Calculated properties

| Formula | Space group | System | Functional | Remark | Result |
|---|---|---|---|---|---|
| GaGeTe | R-3m | sheet, 1 layer | PBE+D3(BJ) | - | EA 4.10 eV |
| RuNiSi2 | Pmn21 | - | r2SCAN | - | E_f -0.60 eV per atom |
| Hf1 Se4 Ta1 | P2/m, #10 | two-dimensional (2D) nanosheet, 2 ML | optB86b-vdW | doubtful | electronic density of states near the Fermi level (within about 0.2 eV) 0.392 states/eV per atom |
| Sb3GaSe3STe2 | Cm | - | HSE06 | - | calculated band gap 0.76 eV |